Computed values

At the PBEsol + non-self-consistent spin-orbit coupling on rescaled r2SCAN geometries level, an unsupported 0.44-nm-thick nanosheet with (100) faces, made of osmium monosilicide (OsSi) (Pm-3m) (3 atomic layers, both faces Si-terminated, 300 K, current along [011]) (remark: not checked against measurements) shows a ballistic conductance per unit width G/W of 4.61 G₀/nm, a conductance per unit cross-section in the ballistic limit of 0.811 ×10¹⁵ S/m², a ballistic conductance per area normalized to the bulk value of 2.37 and a conductivity ratio σ/σ_bulk assuming equal, constant relaxation times of 1.37. According to r²SCAN, an unsupported 2.34-nm-thick nanosheet with (110) faces, made of purple gold (AuAl2) (Fm-3m) (11 atomic layers, 300 K, current along [1-10]) (remark: not checked against measurements) has a ballistic conductance per unit width G/W of 18.8 G₀/nm, a conductance per unit cross-section in the ballistic limit of 0.625 ×10¹⁵ S/m², a ballistic conductance per area normalized to the bulk value of 0.878 and a conductivity ratio σ/σ_bulk assuming equal, constant relaxation times of 0.773. According to PBEsol + non-self-consistent spin-orbit coupling on rescaled r2SCAN geometries, an unsupported 0.61-nm-thick nanosheet with (110) faces, made of Mo3Al (Pm-3n) (7 atomic layers, both faces Mo-terminated and cut 0.87 Å above the next Al layer, 300 K, current along [001]) (remark: not checked against measurements; functionals differ widely on its moments) has a ballistic electrical conductance per unit width with a rigid -0.2 eV shift of the Fermi level of 4.99 G₀/nm, a ballistic electrical conductance per unit width with a rigid -0.1 eV shift of the Fermi level of 5.82 G₀/nm, a ballistic electrical conductance per unit width with a rigid +0.1 eV shift of the Fermi level of 8.19 G₀/nm and a ballistic electrical conductance per unit width with a rigid +0.2 eV shift of the Fermi level of 7.07 G₀/nm. According to RPBE on rescaled r2SCAN geometries, an unsupported 1.14-nm-thick nanosheet with (110) faces, made of tungsten disilicide (WSi2) (I4/mmm) (5 atomic layers, with 5.6 H atoms/nm² adsorbed in an ordered layer on the top face, 300 K, current along [1-1-1]) (remark: not checked against measurements) has a ballistic electrical conductance per unit width with a rigid -0.2 eV shift of the Fermi level of 8.60 G₀/nm, a ballistic electrical conductance per unit width with a rigid -0.1 eV shift of the Fermi level of 7.99 G₀/nm, a ballistic electrical conductance per unit width with a rigid +0.1 eV shift of the Fermi level of 6.07 G₀/nm and a ballistic electrical conductance per unit width with a rigid +0.2 eV shift of the Fermi level of 5.88 G₀/nm. At the RPBE on rescaled r2SCAN geometries level, an unsupported 0.79-nm-thick nanosheet with (001) faces, made of ditungsten nitride (W2N) (I41/amd) (12 atomic layers, both faces W-terminated and cut 0.14 Å above the next N layer, 300 K, current along the less conductive in-plane <100> axis) (remark: not checked against measurements) shows a ballistic conductance per unit width G/W of 4.82 G₀/nm, a conductance per unit cross-section in the ballistic limit of 0.471 ×10¹⁵ S/m², a ballistic conductance per area normalized to the bulk value of 0.533 and a conductivity ratio σ/σ_bulk assuming equal, constant relaxation times of 0.408. At the PBEsol on rescaled r2SCAN geometries level, an unsupported 0.68-nm-thick nanosheet with (11-20) faces, made of ruthenium metal (Ru) (P63/mmc) (5 atomic layers, with 5 Cl atoms/nm² adsorbed in an ordered layer on the top face, 300 K, current along [1-100]) (remark: not checked against measurements; functionals differ widely on its moments) shows a ballistic conductance per unit width G/W of 5.76 G₀/nm, a conductance per unit cross-section in the ballistic limit of 0.663 ×10¹⁵ S/m², a ballistic conductance per area normalized to the bulk value of 0.468, a conductivity ratio σ/σ_bulk assuming equal, constant relaxation times of 0.152 and a fraction of the adsorbate-free film's ballistic conductance along the same lattice direction of 0.807. According to PBEsol on rescaled r2SCAN geometries, an unsupported 1.13-nm-thick nanosheet with (110) faces, made of cobalt disilicide (CoSi2) (Fm-3m) (6 atomic layers, with 5 Cl atoms/nm² adsorbed in an ordered layer on the top face, 300 K, current along [1-10]) (remark: not checked against measurements) has a ballistic electrical conductance per unit width with a rigid -0.2 eV shift of the Fermi level of 7.11 G₀/nm, a ballistic electrical conductance per unit width with a rigid -0.1 eV shift of the Fermi level of 7.89 G₀/nm, a ballistic electrical conductance per unit width with a rigid +0.1 eV shift of the Fermi level of 9.02 G₀/nm and a ballistic electrical conductance per unit width with a rigid +0.2 eV shift of the Fermi level of 9.24 G₀/nm. According to PBEsol on rescaled r2SCAN geometries, an unsupported 0.7-nm-thick nanosheet with (110) faces, made of niobium metal (Nb) (Im-3m) (3 atomic layers, with 6.4 F atoms/nm² adsorbed in an ordered layer on the top face, 300 K, current along [001]) (remark: not checked against measurements) has a ballistic electrical conductance per unit width with a rigid -0.2 eV shift of the Fermi level of 12.7 G₀/nm, a ballistic electrical conductance per unit width with a rigid -0.1 eV shift of the Fermi level of 12.6 G₀/nm, a ballistic electrical conductance per unit width with a rigid +0.1 eV shift of the Fermi level of 11.8 G₀/nm and a ballistic electrical conductance per unit width with a rigid +0.2 eV shift of the Fermi level of 11.4 G₀/nm. According to r²SCAN, an unsupported 0.49-nm-thick nanosheet with (0001) faces, made of ditantalum nitride (Ta2N) (P-3m1) (3 atomic layers, both faces Ta-terminated and cut 1.26 Å above the next N layer, 300 K, current along [11-20]) (remark: not checked against measurements) has a ballistic electrical conductance per unit width with a rigid -0.2 eV shift of the Fermi level of 5.11 G₀/nm, a ballistic electrical conductance per unit width with a rigid -0.1 eV shift of the Fermi level of 5.52 G₀/nm, a ballistic electrical conductance per unit width with a rigid +0.1 eV shift of the Fermi level of 6.21 G₀/nm and a ballistic electrical conductance per unit width with a rigid +0.2 eV shift of the Fermi level of 6.34 G₀/nm. At the RPBE on rescaled r2SCAN geometries level, an unsupported 1.4-nm-thick nanosheet with (11-20) faces, made of Ni2Al3 (P-3m1) (7 atomic layers, 300 K, current along [1-100]) (remark: not checked against measurements) shows a ballistic conductance per unit width G/W of 10.6 G₀/nm, a conductance per unit cross-section in the ballistic limit of 0.579 ×10¹⁵ S/m², a ballistic conductance per area normalized to the bulk value of 0.991 and a conductivity ratio σ/σ_bulk assuming equal, constant relaxation times of 0.680. At the r²SCAN level, a free-standing 3.14 nm thick (001) film of IrSi (Pnma) (40 atomic layers, both faces Si-terminated and cut 0.89 Å above the next Ir layer, 300 K, current along [010]) (remark: not checked against measurements) shows a ballistic conductance per unit width G/W of 26.1 G₀/nm, a conductance per unit cross-section in the ballistic limit of 0.644 ×10¹⁵ S/m², a ballistic conductance per area normalized to the bulk value of 0.947 and a conductivity ratio σ/σ_bulk assuming equal, constant relaxation times of 0.826. At the PBEsol + non-self-consistent spin-orbit coupling on rescaled r2SCAN geometries level, a free-standing 2.2 nm thick (0001) film of NbSi2 (P6222) (10 atomic layers, 300 K, current along [11-20]) (remark: not checked against measurements) shows a ballistic conductance per unit width G/W of 10.3 G₀/nm, a conductance per unit cross-section in the ballistic limit of 0.364 ×10¹⁵ S/m², a ballistic conductance per area normalized to the bulk value of 1.01 and a conductivity ratio σ/σ_bulk assuming equal, constant relaxation times of 0.690. At the PBEsol on rescaled r2SCAN geometries level, an unsupported 1.07-nm-thick nanosheet with (10-11) faces, made of vanadium disilicide (VSi2) (P6222) (23 atomic layers, both faces Si-terminated and cut 0.60 Å above the next Si layer, 300 K, current along [1-210]) (remark: not checked against measurements; functionals differ widely on its moments) shows a ballistic electrical conductance per unit width with a rigid -0.2 eV shift of the Fermi level of 4.32 G₀/nm, a ballistic electrical conductance per unit width with a rigid -0.1 eV shift of the Fermi level of 4.02 G₀/nm, a ballistic electrical conductance per unit width with a rigid +0.1 eV shift of the Fermi level of 1.94 G₀/nm and a ballistic electrical conductance per unit width with a rigid +0.2 eV shift of the Fermi level of 2.61 G₀/nm. According to r²SCAN, an unsupported 1.07-nm-thick nanosheet with (001) faces, made of titanium disilicide (TiSi2) (Cmcm) (6 atomic layers, 300 K, current along [100]) (remark: not checked against measurements) has a ballistic conductance per unit width G/W of 5.42 G₀/nm, a conductance per unit cross-section in the ballistic limit of 0.392 ×10¹⁵ S/m², a ballistic conductance per area normalized to the bulk value of 1.08 and a conductivity ratio σ/σ_bulk assuming equal, constant relaxation times of 1.03. According to RPBE on rescaled r2SCAN geometries, an unsupported 1.91-nm-thick nanosheet with (111) faces, made of tantalum mononitride (TaN) (Fm-3m) (15 atomic layers, both faces Ta-terminated, 300 K, current along [10-1]) (remark: not checked against measurements) has a ballistic electrical conductance per unit width with a rigid -0.2 eV shift of the Fermi level of 21.1 G₀/nm, a ballistic electrical conductance per unit width with a rigid -0.1 eV shift of the Fermi level of 21.9 G₀/nm, a ballistic electrical conductance per unit width with a rigid +0.1 eV shift of the Fermi level of 24.1 G₀/nm and a ballistic electrical conductance per unit width with a rigid +0.2 eV shift of the Fermi level of 24.1 G₀/nm. According to PBEsol + non-self-consistent spin-orbit coupling on rescaled r2SCAN geometries, an unsupported 1.14-nm-thick nanosheet with (001) faces, made of tantalum phosphide (TaP) (I41md) (8 atomic layers, unlike faces with the top one Ta-terminated, with 9 O atoms/nm² adsorbed in an ordered layer on the top face, 300 K, current along the more conductive in-plane <100> axis) (remark: not checked against measurements) has a ballistic electrical conductance per unit width with a rigid -0.2 eV shift of the Fermi level of 6.17 G₀/nm, a ballistic electrical conductance per unit width with a rigid -0.1 eV shift of the Fermi level of 5.55 G₀/nm, a ballistic electrical conductance per unit width with a rigid +0.1 eV shift of the Fermi level of 3.90 G₀/nm and a ballistic electrical conductance per unit width with a rigid +0.2 eV shift of the Fermi level of 3.81 G₀/nm. According to PBEsol on rescaled r2SCAN geometries, an unsupported 2.29-nm-thick nanosheet with (100) faces, made of zirconium mononitride (ZrN) (Fm-3m) (10 atomic layers, 300 K, current along [011]) (remark: not checked against measurements) has a ballistic conductance per unit width G/W of 31.3 G₀/nm, a conductance per unit cross-section in the ballistic limit of 1.07 ×10¹⁵ S/m², a ballistic conductance per area normalized to the bulk value of 0.932 and a conductivity ratio σ/σ_bulk assuming equal, constant relaxation times of 0.843. According to r²SCAN, an unsupported 1.67-nm-thick nanosheet with (100) faces, made of platinum dialuminide (PtAl2) (Fm-3m) (11 atomic layers, both faces Al-terminated, 300 K, current along [011]) (remark: not checked against measurements) has a ballistic electrical conductance per unit width with a rigid -0.2 eV shift of the Fermi level of 16.3 G₀/nm, a ballistic electrical conductance per unit width with a rigid -0.1 eV shift of the Fermi level of 16.2 G₀/nm, a ballistic electrical conductance per unit width with a rigid +0.1 eV shift of the Fermi level of 16.0 G₀/nm and a ballistic electrical conductance per unit width with a rigid +0.2 eV shift of the Fermi level of 15.8 G₀/nm. According to r²SCAN, an unsupported 0.46-nm-thick nanosheet with (111) faces, made of molybdenum (Mo) (Im-3m) (5 atomic layers, 300 K, current along [1-21]) (remark: not checked against measurements; very sensitive to the Fermi level) has a ballistic electrical conductance per unit width with a rigid +0.1 eV shift of the Fermi level of 1.06 G₀/nm. According to PBEsol on rescaled r2SCAN geometries, an unsupported 5-nm-thick nanosheet with (111) faces, made of gold (Au) (Fm-3m) (21 atomic layers, 300 K, current along [10-1]) (remark: not checked against measurements) has a ballistic electrical conductance per unit width with a rigid -0.2 eV shift of the Fermi level of 56.8 G₀/nm, a ballistic electrical conductance per unit width with a rigid -0.1 eV shift of the Fermi level of 57.2 G₀/nm, a ballistic electrical conductance per unit width with a rigid +0.1 eV shift of the Fermi level of 58.4 G₀/nm and a ballistic electrical conductance per unit width with a rigid +0.2 eV shift of the Fermi level of 58.8 G₀/nm. At the r²SCAN level, an unsupported 3.05-nm-thick nanosheet with (112) faces, made of Al3Hf (I4/mmm) (D022 structure, 13 atomic layers, 300 K, current along [11-1]) (remark: not checked against measurements) shows a ballistic electrical conductance per unit width with a rigid -0.2 eV shift of the Fermi level of 15.0 G₀/nm, a ballistic electrical conductance per unit width with a rigid -0.1 eV shift of the Fermi level of 13.6 G₀/nm, a ballistic electrical conductance per unit width with a rigid +0.1 eV shift of the Fermi level of 12.9 G₀/nm and a ballistic electrical conductance per unit width with a rigid +0.2 eV shift of the Fermi level of 11.7 G₀/nm. According to r²SCAN, an unsupported 1.93-nm-thick nanosheet with (0001) faces, made of Al3Ir (P63/mmc) (15 atomic layers, both faces Al-terminated and cut 1.32 Å above the next Al/Ir layer, 300 K, current along [11-20]) (remark: not checked against measurements; magnetic here, unlike the bulk, perhaps spuriously) has a ballistic conductance per unit width G/W of 7.68 G₀/nm, a conductance per unit cross-section in the ballistic limit of 0.308 ×10¹⁵ S/m², a ballistic conductance per area normalized to the bulk value of 1.31, a conductivity ratio σ/σ_bulk assuming equal, constant relaxation times of 1.54 and a percentage of ballistic conductance carried by majority-spin electrons of 63 %. At the PBEsol on rescaled r2SCAN geometries level, an unsupported 1.11-nm-thick nanosheet with (0001) faces, made of molybdenum phosphide (MoP) (P-6m2) (7 atomic layers, both faces Mo-terminated, with 5.5 Cl atoms/nm² adsorbed in an ordered layer on the top face, 300 K, current along [1-100]) (remark: not checked against measurements; the adsorbed atoms are so close that they probably repel and overlap) shows a ballistic electrical conductance per unit width with a rigid -0.2 eV shift of the Fermi level of 10.2 G₀/nm, a ballistic electrical conductance per unit width with a rigid -0.1 eV shift of the Fermi level of 10.6 G₀/nm, a ballistic electrical conductance per unit width with a rigid +0.1 eV shift of the Fermi level of 8.83 G₀/nm and a ballistic electrical conductance per unit width with a rigid +0.2 eV shift of the Fermi level of 8.52 G₀/nm. According to RPBE on rescaled r2SCAN geometries, a free-standing 0.71 nm thick (111) film of Al3Sc (Pm-3m) (3 atomic layers, 300 K, current along [10-1]) (remark: not checked against measurements; very sensitive to the Fermi level) has a ballistic conductance per unit width G/W of 2.76 G₀/nm, a conductance per unit cross-section in the ballistic limit of 0.298 ×10¹⁵ S/m², a ballistic conductance per area normalized to the bulk value of 0.531 and a conductivity ratio σ/σ_bulk assuming equal, constant relaxation times of 0.199.